Simulation summary

otherwise H-covered Si(001)-2×1, reaction SnCl2(g) → SnCl2* (addition to dangling bonds; the Sn atom bridges the two sites) at the two atoms of one dimer (bare Ge and bare Ge), 2.36 nm² cell; HSE06-D3(BJ)//r2SCAN+rVV10 with a ωB97M-V cluster correction (remark: not checked against measurements; one of the step's bonds has already formed); adsorption energy prior to reaction (negative values indicate binding): -1.32 eV
(2×1)-reconstructed Si(100) carrying one Cl on every dimer atom, etch step Cl2(g) → Cl (held as an anion, near the surface but with no covalent bond to it) + Cl (on a further Si and a further Si), with the surface's Si-Si parted (the first reaction of Cl2 near the Ge-Si back bond of (*Si)2(*SiCl)GeCl; Ge in place of the reacting Si atom), 1.18 nm² slab cell; rev-vdW-DF2//r2SCAN+rVV10 (remark: not checked against measurements); pre-reaction adsorption energy, negative for a bound state: -0.19 eV; reaction energy referenced to the separated reactants: 0.22 eV
HfF4(100) slab, ligand transfer F* + SiHCl(CH3)2 → Cl* + SiHF(CH3)2, which hands Cl to a top Hf atom (originally bonded to 6 F), 1.52 nm² slab cell; r2SCAN+rVV10 (remark: not checked against measurements); pre-reaction adsorption energy, negative for a bound state: -1.02 eV; reaction energy ΔE = E(separated products) − E(separated reactants): -0.15 eV; energy of reaction from the isolated reactants to the adsorbed products, without desorption: -1.05 eV; ΔE_des of the gaseous product: 0.90 eV
clean amorphous InGaZnO4 surface, etch step *GaF2 + HF(g) → *GaF2-F + H (on 1 O) (HF splitting its H-F bond; once the site has reacted with 2 HF), 1.16 nm² slab cell; RPBE//r2SCAN+rVV10 (remark: not checked against measurements; one patch of a glass that a learned potential made); pre-reaction adsorption energy, negative for a bound state: -0.29 eV
α-cristobalite SiO2(101) surface with 4.9 single silanol groups/nm², reaction O-SiHCl2* + NH2 → O-SiCl2* + NH3 (hydrogen abstraction by a radical; following O-H* + SiHCl3 → O-SiHCl2* + HCl; the grafted Si is bonded to one O of the surface), A_cell = 1.63 nm²; r2SCAN+rVV10 (remark: not checked against measurements; no other adsorption site was searched); adsorption energy prior to reaction (negative values indicate binding): -0.05 eV
bare (-111) surface of monoclinic HfO2, etch step CF3I(g) → CF3 (on 1 Hf and 1 O) + I (on 2 Hf) (CF3I breaking its C-I bond), 1.31 nm² slab cell; ωB97M-V//r2SCAN+rVV10 (remark: not checked against measurements); pre-reaction adsorption energy, negative for a bound state: -0.73 eV; reaction energy referenced to the separated reactants: -3.20 eV
β-Si3N4(0001) with 6.0 NH2 and 6.0 NH per nm², reaction N-H* + InMe3 → N-InMe2* + CH4 (first ligand exchange), 1.50 nm² cell; rev-vdW-DF2//r2SCAN+rVV10 (remark: not checked against measurements); adsorption energy prior to reaction, negative for binding: -0.88 eV; net reaction energy including product desorption, from separated reactants to separated products: -0.78 eV; energy change from the separated reactants to the separated products, at the energetically preferred site found: -0.98 eV; energy of reaction from isolated reactants to adsorbed products, before any product desorbs: -0.92 eV; energy of desorption of the gaseous product: 0.14 eV
H-terminated Ge(110) except at the reaction site, reaction Ga(CH3)3(g) → Ga(CH3)2* + CH3* (dissociative adsorption) at two bonded surface atoms (bare Ge and bare Ge), in-plane supercell area 1.36 nm²; HSE06-D3(BJ)//r2SCAN+rVV10 with a ωB97M-V cluster correction (remark: not checked against measurements); adsorption energy prior to reaction, negative for binding: -0.66 eV; energy of reaction, from isolated reactants to product: -2.21 eV
otherwise hydrogen-terminated Ge(001) 2x1 surface, reaction Si2H6(g) → Si2H5* + H* (dissociative adsorption; Si2H5 goes to the Ge atom and H to the Sn atom) at the two atoms of one dimer (bare Ge and bare Sn), in-plane supercell area 2.56 nm²; HSE06-D3(BJ)//r2SCAN+rVV10 with a ωB97M-V cluster correction (remark: not checked against measurements); adsorption energy prior to reaction, negative for binding: -0.56 eV; energy of reaction, from isolated reactants to product: -1.52 eV
fluorinated m-ZrO2(-111) with 18.0 F/nm², ligand transfer F* + GaCl3 → Cl* + GaFCl2, which hands Cl to a top Zr atom (originally bonded to 5 F and 3 O), 1.33 nm² slab cell; ωB97M-V//r2SCAN+rVV10 (remark: not checked against measurements; the starting site has a lower form; the surface is metastable, as it has a lower form); pre-reaction adsorption energy, negative for a bound state: -1.02 eV
amorphous AlF3, ligand transfer F* + Si(CH3)4 → CH3* + SiF(CH3)3, which hands CH3 to a top Al atom (originally bonded to 5 F), 1.39 nm² cell; ωB97M-V//r2SCAN+rVV10 (remark: not checked against measurements; one site of one small amorphous model); pre-reaction adsorption energy, negative for a bound state: -0.68 eV; reaction energy ΔE = E(separated products) − E(separated reactants): 0.21 eV; energy of reaction from the isolated reactants to the adsorbed products, without desorption: -0.15 eV; ΔE_des of the gaseous product: 0.37 eV
4H-SiC(0001) with a single hydrogen atom chemisorbed on each first-layer Si atom, etch step (*C)3SiH + NF2(g) → (*C)3Si• + NHF2(g) (NF2• taking H), A_cell = 0.98 nm²; RPBE//r2SCAN+rVV10 (remark: not checked against measurements; on the hexagonally stacked one of this polytype's two terraces); pre-reaction adsorption energy (negative = favorable): 0.04 eV; reaction energy ΔEr (free reactants → free products): 0.56 eV; ΔE_rxn from isolated reactants to adsorbed products (before desorption): 0.59 eV; desorption energy E_des of the volatile product: -0.03 eV
bare Mo(110), reaction AlMe3 → AlMe2* + Me* (dissociative adsorption), 1.12 nm² cell; r2SCAN+rVV10 (remark: not checked against measurements); adsorption energy prior to reaction, negative for binding: -2.16 eV; energy of reaction, from isolated reactants to product: -2.70 eV
H-covered GaP(001)-2×2, reaction PH3(g) + H* → PH2* + H2(g) (exchange with a surface group; the molecule's H atom bonds to the surface group's H atom, and the rest of the molecule stays on the surface) at a surface P atom, one hydrogen bonded to each dimer, in-plane cell area 1.18 nm²; HSE06-D3(BJ)//r2SCAN+rVV10 (remark: not checked against measurements); adsorption energy prior to reaction, negative for binding: -0.43 eV; net reaction energy including product desorption, from separated reactants to separated products: 0.35 eV; energy of reaction from isolated reactants to adsorbed products, before any product desorbs: 0.27 eV; energy of desorption of the gaseous product: 0.08 eV
Al(111) surface, no adsorbates or surface termination groups, reaction Ru(dmbd)(CO)3 → Ru(dmbd)(CO)2* + CO* (dissociative adsorption; dmbd = 2,3-dimethylbutadiene), in-plane supercell area 1.10 nm²; r2SCAN+rVV10 (remark: not checked against measurements); adsorption energy prior to reaction, negative for binding: -0.41 eV; energy of reaction, from isolated reactants to product: -0.42 eV; reaction energy at the most stable site found, from separated reactants to product: -0.50 eV
bare (0001)-oriented α-Al2O3 substrate, reaction H2 → H* + H* (dissociative adsorption), in-plane supercell area 1.37 nm²; ωB97M-V//r2SCAN+rVV10 (remark: not checked against measurements); adsorption energy prior to reaction, negative for binding: -0.21 eV; energy of reaction, from isolated reactants to product: -0.50 eV